{"compound": "spinel MgSc2Se4", "system": "(110) surface, outermost layer half a plane of Se, subsurface half a plane of Sc, half a plane of Se and MgScSe2", "method": "r²SCAN", "specific surface energy [J/m2]": 0.80}
{"compound": "Cu2GaAl3", "space_group": "P-4m2, tetragonal", "system": "(100) surface, outermost layer half a plane of CuGaAl, subsurface CuAl2", "method": "r²SCAN", "specific surface energy [J/m2]": 1.46}
{"compound": "ZnGa2O4", "space_group": "Imma, orthorhombic", "system": "(011) surface, outermost layer half a plane of Zn2Ga, subsurface O", "method": "r²SCAN", "specific surface energy [J/m2]": 1.70}
{"compound": "Tm3Fe4Ge4", "space_group": "Immm, orthorhombic", "system": "(101) surface, outermost layer half a plane of Tm, subsurface Tm and Ge", "method": "r²SCAN", "specific surface energy [J/m2]": 1.76}
{"compound": "La2BiN", "space_group": "P4/nmm", "system": "(101) surface, ending in La over N", "method": "r2SCAN+rVV10", "specific surface energy [J/m2]": 1.18}
{"compound": "SrSiO3", "space_group": "P212121, orthorhombic", "system": "(010) surface, outermost layer O, subsurface O", "method": "r²SCAN", "specific surface energy [J/m2]": 1.26}
{"compound": "β-Ni(OH)2", "system": "(01-13) surface, outermost layer 0.5 H (out of NiH2), subsurface half a plane of O, Ni0.5H0.5 (out of NiH2), half a plane of O, half a plane of O, Ni0.5H1.5 (out of NiH2), half a plane of O, O, NiH1.5 (out of NiH2) and O", "method": "r2SCAN+U+rVV10", "specific surface energy [J/m2]": 0.63}
{"compound": "Sr3Ir2C", "space_group": "C2/c, monoclinic", "system": "(101) surface, outermost layer Sr, subsurface Ir", "method": "r²SCAN", "specific surface energy [J/m2]": 0.75}